optB88-vdW on rev-vdW-DF2 geometries predicts that an ordered monolayer of the amine C8H19N (R-NH2 → RNH2*, R = octyl) on uncoated θ-TaN(0001) whose outermost layer is Ta (3.84 molecules/nm², 2 per cell) (remark: not checked against measurements; the uncoated surface has a lower, rebuilt form) has an average reaction energy per adsorbate (uncoated surface and gas as reference, negative = favourable) of -2.01 eV.
DD-PBE0 on HSE06 geometries predicts that the Ru_Al defect in AlN (charge -2, spin 3/2, about C3v symmetry, nucleus: N with 3 Al at 1.81 to 1.82 Å and 1 Ru at 2.21 Å, 2.21 Å from the atom with the most spin, mean of 3 alike) has a ¹⁴N Fermi contact hyperfine constant of 3.50 MHz, a dipolar hyperfine coupling T of ¹⁴N (A∥ = A_iso + 2T) of 0.51 MHz, an e²Qq/h (¹⁴N) of 0.67 MHz and a Voronoi atomic spin population ρ of 0.089 electrons.
rev-vdW-DF2 gives the band of the rock of CH3 bonded to Si (mixed with the antisymmetric Si-C stretch of CH3 bonded to Si; the 2nd highest in wavenumber of 3 such; 2 modes per cell) at the reacting site before the step O-SiMe3* + Al2Me6 → O-Al2Me5* + SiMe4 (earlier: SiMe3(NMe2) binds at O-H and loses NMe2 as HNMe2) on hydroxylated α-cristobalite SiO2(101) (single silanols, 4.9 OH/nm²) (lateral cell size 1.6 nm²) (remark: such values missed their lab check in r2SCAN+rVV10) an intensity-weighted ⟨ν̃_harm⟩ of 749 cm-1.
HSE06 on r²SCAN geometries gives an In atom (bonded to 6 O; 3.89 Å from the defect) at an O vacancy (charge 0; the missing O was bonded to 2 In, 1 Ga and 1 Zn; nearest metals Zn at 1.7 Å, Ga at 1.7 Å, In at 2.4 Å, In at 2.4 Å and Ga at 3.3 Å) in amorphous In-Ga-Zn oxide (In:Ga:Zn = 4:1:1) (remark: such values missed their lab check, which had only other elements; a learned potential made the glass) a C_Q (e²qQ/h) of ¹¹⁵In of -185 MHz.
HSE06-D3(BJ)//r²SCAN+rVV10 with a ωB97M-V cluster correction gives the etch step (*Si)SiCl3 → *SiCl + SiCl2(g) (SiCl2 leaving; once the site has reacted with 2 Cl2) on (100) surface of Si0.5Ge0.5 in the 2×1 reconstruction with one Cl at each end of every dimer (the Si whose bonds of 2.06 Å and 2.46 Å are severed, initially bonded to Cl (2.05, 2.05, 2.06 Å) and Si (2.46 Å), simulation cell of 1.22 nm²) (remark: r2SCAN+rVV10 missed its lab check on barriers; includes the strain of a crowded layer; one random arrangement of the alloy) a forward barrier height ΔE‡ of 0.77 eV and an effective activation energy Ea,eff (largest rise from any state to any subsequent state, desorption included) of 0.90 eV.
DD-PBE0 predicts that interstitial O in amorphous In-Zn oxide (In:Zn = 5:1) (at a site where it rests at charge 0 as a peroxide ion, with O bonded to Zn at 1.95 Å, In at 2.36 Å, and O bonded to Zn at 2.12 Å, In at 2.15 Å) (remark: a learned potential made the glass; not checked against measurements, and a related check on crystals missed; a single hole may be bound too weakly; one site in one model; includes a lasting rearrangement of the glass) has a (0/−) level's depth below the conduction band minimum of 0.17 eV and a (0/−) level relative to the valence band maximum of 2.37 eV.
r²SCAN+rVV10 predicts that the reaction C(CH3)3* → H* + CH2C(CH3)2(g) (β-hydride elimination; the group's β H atom goes to the Ga atom that bore the alkyl) at two bonded surface atoms (Ga-C(CH3)3 and bare As) on otherwise clean GaAs(110) (1.35 nm² cell) (remark: not checked against measurements; a higher saddle may lie on the way; a lower path may exist; the saddle covers only a later part of the step; the saddle covers only part of the step; the surface rearranged as it relaxed) has a backward barrier from the adsorbed products of 0.46 eV.
HSE06 gives Mo substituting for W in an isolated 2H-WSe2 monolayer biaxially compressed by 2% (remark: such values missed their lab check) a (0/−) level relative to the valence band maximum of 2.39 eV, a (0/−) level's depth below the conduction band minimum of -0.24 eV and an ε(0/-1) vs. vacuum of -3.01 eV.
r²SCAN+rVV10 gives a gain peak (mostly the antisymmetric deformation of CH3 bonded to Si) in the infrared difference spectrum (after less before, reacting groups only, field normal to the surface, 20 cm-1 line width) of the step SiMe3(NMe2) → SiMe3* + NMe2* on pristine β-Si3N4(0001) (lateral cell size 1.5 nm²) (remark: not checked against measurements; the product may have lower forms) an IR intensity gain per cell, expressed as a single line of equal peak height of 3.7 km/mol.
PBE0-D3(BJ)//ωB97X-D3(BJ) predicts that the homogeneous gas-phase protolytic reaction between Ru(CH3O)F4 and CH3OH producing Ru(CH3O)2F3 and HF (remark: the same calculation in ωB97M-V missed its lab check on transition metals' reaction enthalpies; a ground state's spin is unsure) has a ΔH of reaction at 298 K of -15.9 kJ/mol.
r2SCAN gives an extra Tl atom in fluorosilicate glass (SiOF) with 7% F (charge +1, mean over cells' lowest sites) (remark: the glass is a bond-switching model) a net atomic charge of Tl from Bader analysis of 0.91 e and a total magnetic moment of 0.0 μ_B.
ωB97M-V//PBE0-D3(BJ) predicts that the gas-phase reaction TiH(OMe)3 → Ti(OMe)3 + H (remark: not checked against measurements) has a Gibbs free energy of reaction at 700 K and 1 bar of 152 kJ/mol.